First-principles data

compound; case; functional; remark; result
amorphous indium gallium oxide with an atomic In:Ga ratio of 2:1; In atom (bonded to 5 O at 2.06 to 2.24 Å), undefected host, quenched structure no. 7; LAK on r2SCAN geometries; "such values missed their lab check, which had only other elements; a learned potential made the glass"; ¹¹⁵In quadrupolar coupling constant C_Q 223 MHz
amorphous indium gallium oxide with an atomic In:Ga ratio of 3:1; In atom (bonded to 6 O at 2.09 to 2.40 Å), undefected host, quenched structure no. 7; r2SCAN with semicore states; "such values missed their lab check, which had only other elements; a learned potential made the glass; the sign means little, as η is near 1"; ¹¹⁵In quadrupolar coupling constant C_Q -258 MHz
amorphous In-Ga-Zn-O (In:Ga:Zn = 4:1:1); "In atom (bonded to 5 O; 3.35 Å from the defect) at interstitial H (charge +1; as a hydroxyl; nearest metals Ga at 2.6 Å, In at 2.6 Å, In at 2.8 Å, In at 3.0 Å and In at 3.3 Å)"; HSE06 on r2SCAN geometries; "such values missed their lab check, which had only other elements; a learned potential made the glass; the structure isn't a minimum in HSE06; includes a lasting rearrangement of the glass"; ¹¹⁵In quadrupolar coupling constant C_Q -352 MHz
amorphous indium zinc oxide with an atomic In:Zn ratio of 5:1; "In atom (with a share of the trapped electrons; neighbours O at 2.18, 2.25, 2.28, 2.30 and 2.41 Å; nearest metal In at 3.14 Å; 1.65 Å from the defect) at an O vacancy (charge 0; the missing O was bonded to 3 In; nearest metals In at 1.7 Å, In at 1.8 Å, In at 2.1 Å, In at 3.5 Å and In at 3.8 Å)"; HSE06 on r2SCAN geometries; "such values missed their lab check, which had only other elements; a learned potential made the glass; it may ionize in a larger cell"; "¹¹⁵In quadrupolar coupling constant C_Q 131 MHz; η (EFG) 0.24"
amorphous indium zinc oxide with an atomic In:Zn ratio of 2:1; "In atom (bonded to 5 O; 2.89 Å from the defect) at an O vacancy holding one H (charge +1; as H on metal; the missing O was bonded to 3 In and 1 Zn; nearest metals In at 2.3 Å, In at 2.4 Å, In at 2.4 Å, Zn at 2.7 Å and In at 2.9 Å)"; LAK on r2SCAN geometries; "such values missed their lab check, which had only other elements; a learned potential made the glass; the structure isn't a minimum in HSE06; includes a lasting rearrangement of the glass"; ¹¹⁵In quadrupolar coupling constant C_Q 170 MHz
amorphous In-Ga-Zn-O (In:Ga:Zn = 5:1:6); "In atom (bonded to 6 O; 3.31 Å from the defect) at an O vacancy (charge +2; the missing O was bonded to 3 In; nearest metals In at 2.1 Å, In at 2.3 Å, In at 2.4 Å, In at 3.0 Å and In at 3.2 Å)"; LAK on r2SCAN geometries; "such values missed their lab check, which had only other elements; a learned potential made the glass"; ¹¹⁵In quadrupolar coupling constant C_Q 170 MHz
a-In2O3; "In atom (bonded to 6 O; 3.53 Å from the defect) at an O vacancy (charge +2; the missing O was bonded to 3 In; nearest metals In at 2.2 Å, In at 2.4 Å, In at 2.6 Å, In at 3.0 Å and In at 3.4 Å)"; HSE06 on r2SCAN geometries; "such values missed their lab check, which had only other elements; a learned potential made the glass"; ¹¹⁵In quadrupolar coupling constant C_Q -185 MHz
amorphous indium gallium oxide with an atomic In:Ga ratio of 1:1; "In atom (bonded to 6 O; 3.93 Å from the defect) at an O vacancy (charge +2; the missing O was bonded to 3 In and 1 Ga; nearest metals In at 2.4 Å, In at 2.5 Å, Ga at 2.7 Å, In at 2.7 Å and Ga at 3.2 Å)"; r²SCAN; "such values missed their lab check, which had only other elements; a learned potential made the glass; the structure isn't a minimum in HSE06"; "¹¹⁵In quadrupolar coupling constant C_Q 123 MHz; η (EFG) 0.40"